Within r²SCAN+rVV10, a surface Si atom (bonded to 3 N, and to O of the adsorbate; 0.2 Å below the adsorbate-free surface's top heavy atom) beside reacted EtOH (split into C2H5O (on Si) and H (on N)) on bare β-Si3N4(0001) (coverage 0.67 per nm²) (remark: the surface is metastable, as it has a lower form; other products may be lower) is found to have a shortest Si–N bond of 1.71 Å, a max. Si-N bond distance of 1.80 Å and a Si–O bond length to the adsorbate of 1.60 Å.